crystal	method	remark	Allen-Feldman thermal conductivity at 300 K [W/(m K)]	thermal diffusivity at 300 K [mm²/s]
amorphous hafnium titanium zirconium oxide (Hf0.79Ti0.12Zr0.09O2)	r2SCAN+rVV10	a learned potential made the glass; this method failed its lab check; its conductivities tend to be low	0.911	0.349